Simulation summary

GFN1-xTB (tight binding) run on monoclinic ordered WS1.25Se0.75 (Pm), ordered, space group Pm, 18% unlike pairs finished: energy relative to the Pm order with 25% unlike pairs = -1.462 meV/atom